DFT results

When trigonal RbHgIrCl6 (#149) is calculated with r²SCAN+rVV10, the energy above the hull (EAH) is 29 meV per atom, the atomization energy per atom is 3.03 eV atom⁻¹, the mass density is 4.33 g/cm3 and the ΔEf with SOC is -1.133 eV atom⁻¹.
We ran r²SCAN+rVV10 on tetragonal Cs2TaBr2Cl4 (#139) and found that its average volume per atom is 31 Å³ per atom.
We ran r2SCAN meta-GGA on D03 Fe3Ga and found that its ε′(633 nm) is -3.2 and its absorptive part ε2 of the complex permittivity for 633 nm light is 20.
We ran r2SCAN meta-GGA on monoclinic MgAg4Sn (#12) and found that its mean net atomic charge of Mg from Bader analysis is 1.58 e, its mean net atomic charge of Ag from Bader analysis is -0.38 e and its mean net atomic charge of Sn from Bader analysis is -0.08 e.
We ran r2SCAN meta-GGA on triclinic Cu4Au3Al2 (#2) and found that its DOS(EF) is 0.29 per eV per atom.
When Cs2HgTcCl6 (R-3m) is calculated with r²SCAN+rVV10, the theoretical direct gap Eg^dir is 1.40 eV and the theoretical electronic band gap Eg with SOC included is 1.39 eV.
We ran r²SCAN+rVV10 on monoclinic SiSe2F5 (#12) and found that its plasma frequency is 1.69 eV, its root-mean-square Fermi velocity is 3.99 ×10⁵ m/s, its bulk resistivity × electron mean free path is 68.2 ×10⁻¹⁶ Ω m², its plasma frequency along the direction where it is lowest is 0.06 eV, its largest principal plasma frequency is 2.93 eV and its ρ × λ (best axis) is 22.8 ×10⁻¹⁶ Ω m².
When CsLaS2 (R-3m) is calculated with HSE06 hybrid DFT, the theoretical band gap is 3.3 eV.
We ran r2SCAN meta-GGA on cubic TiFeRhIn (#216) and found that its DOS(EF) is 0.62 per eV per atom.
When hexagonal Hf5CuSn3 (#193) is calculated with r2SCAN meta-GGA, the hafnium 5d density of states at the Fermi energy per eV per hafnium atom is 1.14, the copper 3d density of states at the Fermi energy per eV per copper atom is 0.12, the tin 5s density of states at the Fermi energy per eV per tin atom is 0.016 and the tin 5p density of states at the Fermi energy per eV per tin atom is 0.12.
When orthorhombic SrAgGa2Sn (#44) is calculated with r2SCAN meta-GGA, the DOS at EF with SOC is 0.23 per eV per atom.
We ran r2SCAN meta-GGA on tetragonal Ca8AuP5 (#82) and found that its mean net atomic charge of Ca from Bader analysis is 1.41 e, its mean net atomic charge of Au from Bader analysis is -1.12 e and its mean net atomic charge of P from Bader analysis is -2.03 e.
We ran r2SCAN meta-GGA on tetragonal VNi14Zn (#123) and found that its DOS(EF) is 1.01 per eV per atom.
We ran r2SCAN meta-GGA on cubic MnCuAuGa (#216) and found that its Js is 0.81 T and its Fermi-level spin polarization is -21 %.
We ran r2SCAN meta-GGA on tetragonal SrGa5 (#139) and found that its mean net atomic charge of Sr from Bader analysis is 1.36 e and its mean net atomic charge of Ga from Bader analysis is -0.27 e.
When monoclinic Ra2CaPuO6 (#12) is calculated with r2SCAN meta-GGA, the hole eff. mass (b direction) is 3.2 mₑ and the hole effective mass along a is 4.7 mₑ.
When trigonal SrYInBr6 (#163) is calculated with r²SCAN+rVV10, the energy above the hull (EAH) is 44 meV per atom, the atomization energy per atom is 3.86 eV atom⁻¹ and the mass density is 3.86 g/cm3.
We ran r²SCAN+rVV10 on hexagonal Fr3Sb (#194) and found that its E_f is -0.5 eV atom⁻¹.
When rhombohedral LaY2Cu2Al7 (#166) is calculated with r2SCAN meta-GGA, the intensity reflection coefficient at 450 nm is 58 %, the intensity reflection coefficient at 550 nm is 60 %, the intensity reflection coefficient at 633 nm is 59 % and the intensity reflection coefficient at 650 nm is 59 %.
When tetragonal La3Mg2Zn (#123) is calculated with r2SCAN meta-GGA, the ε′(633 nm) is -5.8 and the absorptive part ε2 of the complex permittivity for 633 nm light is 19.
When rhombohedral Sc2Pd2Sn (#166) is calculated with r2SCAN meta-GGA, the scandium 3d density of states at the Fermi energy per eV per scandium atom is 0.36, the palladium 4d density of states at the Fermi energy per eV per palladium atom is 0.051, the tin 5s density of states at the Fermi energy per eV per tin atom is 0.004 and the tin 5p density of states at the Fermi energy per eV per tin atom is 0.080.
We ran r2SCAN meta-GGA on VPd2Pt4 (C2/m) and found that its E_f is -0.3 eV atom⁻¹.
We ran r2SCAN meta-GGA on tetragonal Bi2CmO4I (#123) and found that its mean net atomic charge of Bi from Bader analysis is 1.83 e, its mean net Bader charge per curium atom is 2.17 e, its mean net atomic charge of O from Bader analysis is -1.29 e and its mean net atomic charge of I from Bader analysis is -0.65 e.
When Y2IrCuGa4 (Amm2) is calculated with r2SCAN meta-GGA, the Y 4d electron count per atom (filled states) is 2.1, the yttrium 4d band centre (filled states only, Fermi level at zero) is -2.58 eV, the Ir 5d electron count per atom (filled states) is 8.0, the iridium 5d band centre (filled states only, Fermi level at zero) is -2.74 eV, the Cu 3d electron count per atom (filled states) is 9.6 and the copper 3d band centre (filled states only, Fermi level at zero) is -3.52 eV.